Computed values

When hydrogen in an interstitial position in monoclinic hafnium oxide (net spin 1 μB at charge 0 and 0 μB at charge -1) is calculated with r²SCAN (remark: one charge is never the lowest (negative U); such values missed their lab check), the relaxation energy (charge 0, from the geometry of charge -1) is 1.49 eV, the Huang Rhys factor (charge 0, from the geometry of charge -1) is 45, the effective phonon energy (charge 0, along the 0/-1 configuration coordinate) is 29 meV, the relaxation energy (charge -1, from the geometry of charge 0) is 1.91 eV, the Huang Rhys factor (charge -1, from the geometry of charge 0) is 46 and the effective phonon energy (charge -1, along the 0/-1 configuration coordinate) is 38 meV.
When platinum in an interstitial position in 4H-silicon carbide (net spin 0 μB at charge +2 and 1 μB at charge +1) is calculated with HISS (remark: such values missed their lab check), the relaxation energy (charge +2, from the geometry of charge +1) is 0.71 eV, the Huang Rhys factor (charge +2, from the geometry of charge +1) is 23, the effective phonon energy (charge +2, along the +2/+1 configuration coordinate) is 28 meV, the relaxation energy (charge +1, from the geometry of charge +2) is 0.51 eV, the Huang Rhys factor (charge +1, from the geometry of charge +2) is 18 and the effective phonon energy (charge +1, along the +2/+1 configuration coordinate) is 24 meV.
We ran DD-r2SCAN on a substitutional titanium impurity in c-silicon (net spin 0 μB at charge 0 and 1 μB at charge -1) (remark: such values missed their lab check) and found that its relaxation energy (charge 0, from the geometry of charge -1) is 0.03 eV, its Huang Rhys factor (charge 0, from the geometry of charge -1) is 1.1, its effective phonon energy (charge 0, along the 0/-1 configuration coordinate) is 26 meV, its relaxation energy (charge -1, from the geometry of charge 0) is 0.03 eV, its Huang Rhys factor (charge -1, from the geometry of charge 0) is 1.1 and its effective phonon energy (charge -1, along the 0/-1 configuration coordinate) is 26 meV.
When Mn on Ga's site in wurtzite GaN (space group P63mc) (net spin 2 μB at charge +2 and 3 μB at charge +1) is calculated with r²SCAN (remark: such values missed their lab check), the relaxation energy (charge +2, from the geometry of charge +1) is 0.58 eV, the Huang Rhys factor (charge +2, from the geometry of charge +1) is 11, the effective phonon energy (charge +2, along the +2/+1 configuration coordinate) is 48 meV, the relaxation energy (charge +1, from the geometry of charge +2) is 0.66 eV, the Huang Rhys factor (charge +1, from the geometry of charge +2) is 12 and the effective phonon energy (charge +1, along the +2/+1 configuration coordinate) is 49 meV.